Computed values

C2N2Se3 (Pnma, #62), at 1 GPa by r2SCAN+D3(BJ) → electron effective mass m* 0.66 m0
Zn2SeO (P-4m2, #115) by PBEsol+U → c13 77.30 GPa, c33 106.8 GPa, c44 39.66 GPa, Poisson's ratio (Hill) 0.332, vL (polycrystal) 4.869 km/s, vt (polycrystal) 2.444 km/s
Sr3CoN3 (Cmcm, #63) by MACE-MPA-0 (machine-learned potential) → lowest optical phonon frequency at Γ (imaginary shown as negative) 78.01 cm⁻¹
Mg3S2Se (P63mc, #186) by r²SCAN → theoretical E_gap 3.58 eV
Ru3Co3Ni (I4mm, #107) by HSE (remark: doubtful: the run may have ended in a false, metastable or unconverged electronic or spin state) → net spin moment 1.39 μ_B/atom
VPt2S6 (P-3m1, #164), at 2 GPa by rev-vdW-DF2+SOC → density of states N(E) averaged over approximately EF ± 0.2 eV 0.293 states/eV per atom, largest on-site spin moment 1.233 μB, largest orbital moment magnitude on any atom 0.026 μB
V6Cr2Mo3In (Immm, #71), at 6 GPa by CHGNet 0.3.0 (machine-learned potential) → volume 13.8 Å³/atom
TlSbF6 (R-3, #148) by PBEsol+SOC → harmonic mean of the directional hole effective masses 3.164 m0